{"formula": "Pb8Mg2TeS5Se4", "sg": "Amm2", "xc": "PBEsol", "remark": "doubtful: the cell and its end members may not have kept one structure", "mixing energy relative to Pb4MgS3Se2 and Pb4MgTe3Se2 in the I4mm structure [meV atom⁻¹]": 22.39}
{"formula": "Hf5TiN5", "sg": "C2/m", "case": "(100) slab, 9.4 Å thick", "xc": "optB88-vdW", "density of states within about 0.2 eV of the Fermi energy [states/eV per atom]": 0.486}
{"formula": "AsS2", "sg": "P21", "case": "silicon replacing sulfur (site 1 of 8), 1/16 substitution", "xc": "PBEsol+D3(BJ)", "remark": "doubtful: it includes the strain energy of another functional's geometry", "substitution energy E_sub [eV]": 1.73}
{"formula": "Ca2PdH4", "sg": "I4/mmm", "case": "neutral Cu interstitial, 35-atom cell", "xc": "LDA", "calculated maximum gap around the Fermi energy [eV]": 0.306, "calculated HOMO-LUMO energy gap ΔEHL [eV]": 0.000}
{"formula": "TiTa2Nb2", "sg": "C2/m", "case": "(110) slab, 13.0 Å thick", "xc": "HISS", "calculated band gap Eg [eV]": 0.00}
{"formula": "rock-salt PbPo", "case": "(110) slab, 9.3 Å thick", "xc": "TASK", "valence band maximum below the vacuum level [eV]": 4.65}
{"formula": "Sc4Ag2ZnAl", "sg": "R-3m", "case": "neutral Ag-on-Zn antisite, 32-atom cell", "xc": "r²SCAN+SOC", "density of states within about 0.4 eV of the Fermi energy [states/eV per atom]": 0.795}
{"formula": "Si3C2Ge", "sg": "Cm", "case": "(010) slab, 9.3 Å thick", "xc": "HSE06", "electron work function [eV]": 4.50}
{"formula": "PbSnSe2", "sg": "P4/nmm", "xc": "PET-MAD-S 1.6 (machine-learned potential)", "cell volume per atom [Å3/atom]": 28.8}
{"formula": "PbO", "sg": "P63mc", "xc": "LDA", "remark": "doubtful: it includes the strain energy of another functional's geometry", "formation enthalpy [eV per atom]": -1.25, "experiment": "PbO (litharge, P4/nmm): formation enthalpy -217.3 kJ/mol (298 K)"}
{"formula": "LaRu2Sb2", "sg": "P4/nmm", "case": "neutral lanthanum vacancy, calculated in a cell of 30 atoms", "xc": "optB88-vdW", "density of states within about 0.4 eV of the Fermi energy [states/eV per atom]": 0.668}
{"formula": "HfZrSi2", "sg": "P4/mmm", "case": "(110) slab, 8.0 Å thick", "xc": "r2SCAN", "average nearest-neighbor distance ⟨dNN⟩ [Å]": 2.645, "film thickness t from the outermost nuclear positions [Å]": 5.711, "shortest interatomic distance d_min [Å]": 2.583}
{"formula": "FeB4", "sg": "P63/mmc", "case": "gallium replacing boron (7-fold site), 1/32 substitution", "xc": "r2SCAN", "remark": "doubtful", "net magnetic moment of the simulation cell (spin only) [Bohr magnetons]": 10.77, "maximum local spin moment [Bohr magnetons]": 1.953}
{"formula": "Mg4La2IrRh", "sg": "Amm2", "case": "(010) slab, 8.3 Å thick", "xc": "HSE12s", "remark": "doubtful: it includes the strain energy of another functional's geometry", "specific surface energy [J m-2]": 0.96}
{"formula": "Zr2PtSi2", "sg": "Immm", "xc": "PBEsol", "cell volume per atom [Å3/atom]": 16.6}
{"formula": "Pd5Ag7", "sg": "C2/m", "case": "(100) slab, 19.3 Å thick", "xc": "r2SCAN", "electron work function [eV]": 4.77}
{"formula": "Mo2W2Pd7Pt", "sg": "Pmm2", "xc": "LDA", "remark": "doubtful: it includes the strain energy of another functional's geometry", "mixing energy relative to MoWPt4 and MoWPd4 in the Pmmn structure [meV atom⁻¹]": -6.010}
{"formula": "NbMo8", "sg": "I4/mmm", "case": "neutral antisite niobium on the molybdenum sublattice (next to 8 Mo), supercell of 27 atoms, under niobium-rich conditions", "xc": "r2SCAN", "ΔEf [eV]": -0.36}
{"formula": "Y2RuCo", "sg": "Fm-3m", "xc": "PBEsol", "density of states within about 0.2 eV of the Fermi energy [states/eV per atom]": 0.569, "Fermi-surface average of vF [10⁵ m/s]": 5.378, "isotropic shear modulus μ (Hill approximation) [GPa]": 49.07, "E_Hill [GPa]": 128.8, "elastic modulus C11 [GPa]": 199.5, "elastic modulus C12 [GPa]": 71.61}
{"formula": "Sr4RhAg2", "case": "(110) film, about 13 Å thick (on the ordered crystal's own axes), with Ba for the outermost Sr", "xc": "BEEF-vdW", "electron work function [eV]": 2.65}
{"formula": "BaAuNiSn2", "sg": "P4/nmm", "xc": "HSE06", "calculated band gap Eg [eV]": 0.00}
{"formula": "Cd5S3Se2", "sg": "C2", "case": "Ag substituting for Cd (site 1 of 3), 1 in 15", "xc": "PBEsol", "substitution energy E_sub [eV]": 1.89}
{"formula": "InSiTe3", "sg": "P-31m", "xc": "DD-r²SCANH", "calculated maximum gap around the Fermi energy [eV]": 1.112, "calculated HOMO-LUMO energy gap ΔEHL [eV]": 1.112}
{"formula": "BaGa2Ge2", "sg": "I4/mmm", "case": "(100) slab, 4.5 Å thick", "xc": "WC", "electron work function [eV]": 3.55}
{"formula": "La2PdGe2", "sg": "C2/m", "xc": "HSE06", "density of states within about 0.2 eV of the Fermi energy [states/eV per atom]": 0.379}
{"formula": "NbW4CrN6", "sg": "P-6m2", "xc": "r2SCAN", "remark": "not the ground state", "density of states within about 0.4 eV of the Fermi energy [states/eV per atom]": 0.447, "degree of spin polarisation around EF [%]": 3.97, "maximum local spin moment [Bohr magnetons]": 3.029}
{"formula": "LiTlZnSe2", "sg": "C2/m", "case": "neutral antisite thallium on the zinc sublattice, 30-atom cell, chemical potentials of the pure elements", "xc": "r²SCAN+rVV10", "ΔEf [eV]": 1.62}
{"formula": "rock-salt TaC", "case": "sodium replacing tantalum, 1/27 substitution", "xc": "LDA", "density of states within about 0.4 eV of the Fermi energy [states/eV per atom]": 0.281}
{"formula": "Ca2BiF", "sg": "P21/c", "case": "(001) slab, 13.8 Å thick", "xc": "HSE06", "calculated band gap Eg [eV]": 1.53}
{"formula": "Rb2NaIrBr6", "sg": "P-3m1", "case": "(10-10) slab, 19.1 Å thick", "xc": "vdW-DF", "calculated minimum direct energy gap [eV]": 1.903}
{"formula": "Mg2ZnCd2O5", "sg": "Cm", "xc": "PBEsol", "mixing energy relative to Mg2Zn3O5 and Mg2Cd3O5 in the Imm2 structure [meV atom⁻¹]": 3.404}
{"formula": "Sc3Ir2Ga4", "sg": "C2/m", "xc": "vdW-DF-cx", "remark": "doubtful: it includes the strain energy of another functional's geometry", "formation enthalpy [eV per atom]": -0.81}